Computed values

Formula; Space group; Theory; Result
Ag1 B1 S2; I-42d, no. 122; DFT-r2SCAN; "maximum electromechanical coupling coefficient k_t² 0.6 %; e_33,max 0.27 C/m2; largest transverse piezoelectric stress coefficient e31,f of a film clamped in plane 0.43 C/m2; highest longitudinal piezoelectric g constant 79.9 mV m/N; max. harvester FoM e31,f²/ε 2.2 GPa; piezoelectric d coefficient for hydrostatic loading 0.0 pC/N"
Ga1 N2 Sc1; Pmc21, no. 26; DFT-r2SCAN; "maximum electromechanical coupling coefficient k_t² 18.3 %; maximum longitudinal piezoelectric strain coefficient 29.9 pC/N; e_33,max 2.24 C/m2; largest transverse piezoelectric stress coefficient e31,f of a film clamped in plane 2.57 C/m2; highest longitudinal piezoelectric g constant 144.1 mV m/N; max. harvester FoM e31,f²/ε 42.5 GPa"
CaGeN2; Pna21; DFT-r2SCAN; "maximum electromechanical coupling coefficient k_t² 6.8 %; maximum longitudinal piezoelectric strain coefficient 13.9 pC/N; e_33,max 1.32 C/m2; largest transverse piezoelectric stress coefficient e31,f of a film clamped in plane 1.70 C/m2; highest longitudinal piezoelectric g constant 94.2 mV m/N; max. harvester FoM e31,f²/ε 22.7 GPa"
Ge1 Hf2 O8 Ti1; I-4, no. 82; DFT-r2SCAN; "maximum electromechanical coupling coefficient k_t² 3.1 %; maximum longitudinal piezoelectric strain coefficient 18.1 pC/N; e_33,max 1.30 C/m2; largest transverse piezoelectric stress coefficient e31,f of a film clamped in plane 2.19 C/m2; highest longitudinal piezoelectric g constant 82.5 mV m/N; max. harvester FoM e31,f²/ε 23.2 GPa"